r2SCAN ΔSCF on HSE06 geometries gives a Si atom (bonded to 3 Si at 2.30 to 2.41 Å; 0.0 Å from the defect's centre; 1.0 Å into the Si from the interface) at a Si dangling bond (backed by three Si, a centre of the Pb family) (charge -1; 1.0 Å into the Si from the interface) in a stack of nitrogen-containing SiO₂ on the (001) surface of silicon (remark: atoms' shifts narrowly missed their lab check; one small model of the interface; the frozen core made Si's shifts 12% too large in test molecules) a Si 2p core-level shift relative to the same atom in the defect-free structure of -1.55 eV.

PBEsol ΔSCF on r2SCAN geometries gives the tellurium–sulfur complex (Te_Si–S_Si) in silicon (charge 0, atom: Si with 1 S at 2.31 Å and 3 Si at 2.33 to 2.34 Å, 2.3 Å from the defect) (remark: such values missed their lab check; one k-point can split like atoms by about 0.3 eV; the frozen core may make Si's shifts 10 to 20% too large; less sure, as charge may have moved towards the hole) a ΔE_B(Si 2p) relative to the perfect crystal of 0.25 eV.

r2SCAN ΔSCF on HSE06 geometries predicts that a Si atom (bonded to 1 O at 1.63 Å, 1 N at 1.76 Å and 2 C at 1.86 to 1.89 Å; 1.9 Å from the defect's centre; 0.7 Å into the 4H-SiC from the interface) at a C dangling bond (backed by three Si) (charge 0; spin moment 1 μB; 0.8 Å into the 4H-SiC from the interface) in a stack of nitrided SiO₂/4H-SiC(11-20) (remark: atoms' shifts narrowly missed their lab check; one small model of the interface; the mean of any spin-split line; the frozen core made Si's shifts 12% too large in test molecules) has a Si 2p core-level shift relative to the mean binding energy inside defect-free 4H-SiC of 1.00 eV.